The (101) surface of FeSi2 in P4/mmm (11.9 Å film) was studied in PBEsol, where its surface formation energy equals 1.8 J m⁻².
Within r2SCAN+rVV10, hexagonal Co₂Sn₃ (0001) in P6₃/mmc (thickness t = 18.9 Å) is found to have a surface formation energy of 1.0 J m⁻².
Within HSE06, monoclinic Co₂Ag₃Al₃ (010) in Cm (thickness t = 7.2 Å) (remark: doubtful: it includes the strain energy of another functional's geometry) is found to have a surface formation energy of 1.3 J m⁻².
Within r2SCAN+SOC, tetragonal Ag₂CuInSe₄ (100) in I4̄2m (thickness t = 3.6 Å) (remark: doubtful: it includes the strain energy of another functional's geometry) is found to have a surface formation energy of 0.2 J m⁻².
Within r2SCAN+SOC, tetragonal Y₂ScTe₂ (100) in P4/mbm (thickness t = 12.0 Å) (remark: doubtful: it includes the strain energy of another functional's geometry) is found to have a surface formation energy of 0.9 J m⁻².
monoclinic Fr₂Na₃Br₅ (010) in C2/m (thickness t = 7.0 Å) was studied in r²SCAN, where its surface formation energy equals 0.2 J m⁻².
Within HSE06, rhombohedral NiCu₂Al (112̄0) in R3m (thickness t = 3.9 Å) (remark: doubtful: it includes the strain energy of another functional's geometry) is found to have a surface formation energy of 1.6 J m⁻².
Within HSE06, rhombohedral RhPd₃As₈ (0001) in R3̄ (thickness t = 10.4 Å) (remark: doubtful: it includes the strain energy of another functional's geometry) is found to have a surface formation energy of 1.3 J m⁻².
Within PET-OMAD-S (machine-learned potential), rhombohedral Ge₆SiC (112̄0) in R3m (thickness t = 9.5 Å) is found to have a surface formation energy of 0.8 J m⁻².
monoclinic MnZrS₃ (100) in P2₁/m (thickness t = 13.9 Å) was studied in PBEsol, where its surface formation energy equals 0.9 J m⁻².
Within r2SCAN+D3(BJ)-ATM, the (110) surface of Sc3RhGa2 in P4/mmm (7.0 Å film) is found to have a surface formation energy of 1.6 J m⁻².
tetragonal Ti₂ZnSn (100) in I4/mmm (thickness t = 6.0 Å) was studied in rev-vdW-DF2 (remark: doubtful: it includes the strain energy of another functional's geometry), where its surface formation energy equals 1.5 J m⁻².
Within PBEsol, tetragonal Hf₄RhCu (110) in P4/mmm (thickness t = 9.0 Å) is found to have a surface formation energy of 2.0 J m⁻².
rhombohedral MoPd₂ (0001) in R3̄m (thickness t = 13.5 Å) was studied in BLYP, where its surface formation energy equals 0.7 J m⁻².
Within SevenNet-l3i5 (machine-learned potential), tetragonal Ta₂Mo (110) in I4/mmm (thickness t = 4.5 Å) is found to have a surface formation energy of 1.9 J m⁻².
tetragonal RhSn₄ (110) in I4₁/acd (thickness t = 6.6 Å) was studied in HSE03 (remark: doubtful: it includes the strain energy of another functional's geometry), where its surface formation energy equals 0.7 J m⁻².
Within r2SCAN+SOC, rhombohedral ordered YP₀.₈Sb₀.₂ (112̄0) in R3̄m (thickness t = 8.0 Å) (remark: doubtful: it includes the strain energy of another functional's geometry) is found to have a surface formation energy of 1.4 J m⁻².
hexagonal Mg₃La₃AuIn₂ (101̄0) in P6̄2m (thickness t = 6.6 Å) was studied in PET-OMat-S (machine-learned potential), where its surface formation energy equals 0.9 J m⁻².
Within PBEsol, the (100) surface of CrIr2Rh in I-4m2 (7.5 Å film) is found to have a surface formation energy of 3.2 J m⁻².
Within BLYP, orthorhombic Cs₃H₂F (001) in Immm (thickness t = 6.5 Å) is found to have a surface formation energy of 0.2 J m⁻².
tetragonal HfNbSn (100) in I4/mmm (thickness t = 8.0 Å) was studied in r²SCAN, where its surface formation energy equals 2.1 J m⁻².
Within HSE06, the (001) surface of ZnSiO3 in Pnma (9.6 Å film) is found to have a surface formation energy of 1.2 J m⁻².
Within PBEsol, rhombohedral CsClF₆ (112̄0) in R3̄ (thickness t = 15.8 Å) is found to have a surface formation energy of 0.1 J m⁻².
Within BEEF-vdW, tetragonal TaRuRhGe (100) in I4̄m2 (thickness t = 8.0 Å) (remark: doubtful: it includes the strain energy of another functional's geometry) is found to have a surface formation energy of 2.2 J m⁻².
Within BLYP, the (010) surface of Cd4S3Te in Cm (4.2 Å film) (remark: doubtful: it includes the strain energy of another functional's geometry) is found to have a surface formation energy of 0.2 J m⁻².
The (101) surface of BaIr2B2 in I4/mmm (7.4 Å film) was studied in HSE06 (remark: doubtful: it includes the strain energy of another functional's geometry), where its surface formation energy equals 1.5 J m⁻².
trigonal Sr₂Ag₂PBi (112̄0) in P3m1 (thickness t = 6.9 Å) was studied in HISS (remark: doubtful: it includes the strain energy of another functional's geometry), where its surface formation energy equals 0.5 J m⁻².
Within PBEsol, orthorhombic YCuS₂ (100) in Pnma (thickness t = 13.3 Å) is found to have a surface formation energy of 0.6 J m⁻².
tetragonal MgCo₂B₂ (100) in I4/mmm (thickness t = 6.9 Å) was studied in SevenNet-l3i5 (machine-learned potential), where its surface formation energy equals 2.2 J m⁻².
cubic CaScZnGa (110) in F4̄3m (thickness t = 7.3 Å) was studied in r²SCAN, where its surface formation energy equals 1.0 J m⁻².
The (110) surface of La3Cu2Zn in P4/mmm (7.7 Å film) was studied in vdW-DF3-opt2 (remark: doubtful: it includes the strain energy of another functional's geometry), where its surface formation energy equals 1.0 J m⁻².
Within HSE06, monoclinic LaY₅Bi₆ (010) in C2/m (thickness t = 20.0 Å) (remark: doubtful: it includes the strain energy of another functional's geometry) is found to have a surface formation energy of 1.0 J m⁻².